DFT results

| Compound | Symmetry | Case | Theory | Result |
|---|---|---|---|---|
| SrPb$_{3}$V$_{2}$O$_{8}$ | Amm2 | - | GGA-PBEsol | density of states within about 0.4 eV of the Fermi level 0.282 states/eV per atom; spin polarisation near the Fermi level 77.16 %; largest spin moment on one atom 0.666 μB |
| Pd$_{4}$In$_{3}$Al | R3 | - | GGA-PBEsol | density of states within about 0.4 eV of the Fermi level 0.300 states/eV per atom |
| La$_{2}$AuGa$_{7}$ | P-4m2 | - | r2SCAN+D4 | density of states within about 0.4 eV of the Fermi level 0.269 states/eV per atom |
| Zr$_{6}$In$_{2}$N | Fm-3m | point defect O$_{\mathrm{N}}$, 1 of 4 replaced | HSE12s | density of states within about 0.4 eV of the Fermi level 0.766 states/eV per atom |
| Ca$_{2}$RhIn$_{3}$ | P6$_{3}$/mmc | neutral point defect V$_{\mathrm{Rh}}$, 36-atom simulation cell | LDA | density of states within about 0.4 eV of the Fermi level 0.534 states/eV per atom |
| LaCoC$_{2}$ | Amm2 | point defect Rh$_{\mathrm{Co}}$, 1 of 8 replaced | r2SCAN+rVV10 | density of states within about 0.4 eV of the Fermi level 0.379 states/eV per atom |
| Nb$_{3}$WSe$_{8}$ | - | neutral point defect V$_{\mathrm{Nb}}$ (site 1 of 3) in a sheet, 36-atom simulation cell | HSE | density of states within about 0.4 eV of the Fermi level 0.354 states/eV per atom |
| Au$_{7}$Ag$_{6}$ | R-3m | - | r²SCAN | density of states within about 0.4 eV of the Fermi level 0.256 states/eV per atom |
| Co$_{2}$HfSi$_{2}$ | I4/mmm | - | HISS | density of states within about 0.4 eV of the Fermi level 0.260 states/eV per atom |
| CaAuAl$_{2}$ | Cmcm | point defect In$_{\mathrm{Al}}$, 1 of 16 replaced | GGA-PBEsol | density of states within about 0.4 eV of the Fermi level 0.324 states/eV per atom |
| Ta$_{5}$Si$_{3}$ | Fmmm | point defect Cu$_{\mathrm{Si}}$ (10-fold site), 1 of 12 replaced | GAM | density of states within about 0.4 eV of the Fermi level 0.306 states/eV per atom |
| Y$_{6}$Sb$_{2}$As$_{3}$Te | P-1 | neutral point defect Sb$_{\mathrm{As}}$ (site 1 of 2), 36-atom simulation cell | r²SCAN | density of states within about 0.4 eV of the Fermi level 0.203 states/eV per atom |
| Y2MnPt3Si4 | P-4m2 | - | WC | density of states within about 0.4 eV of the Fermi level 0.553 states/eV per atom |
| LaCoIr | Imma | point defect Pt$_{\mathrm{Co}}$, 25% Pt-doped | LDA (VWN) | density of states within about 0.4 eV of the Fermi level 1.001 states/eV per atom |
| CrPt$_{5}$P | P4/mmm | point defect Co$_{\mathrm{Cr}}$, 1 of 4 replaced | GGA-PBEsol | density of states within about 0.4 eV of the Fermi level 0.776 states/eV per atom; spin polarisation near the Fermi level 34.58 %; net spin moment of the cell 12.13 μB; largest spin moment on one atom 2.993 μB |
| IrSn$_{4}$ | C2/m | - | GGA-PBEsol | density of states within about 0.4 eV of the Fermi level 0.374 states/eV per atom |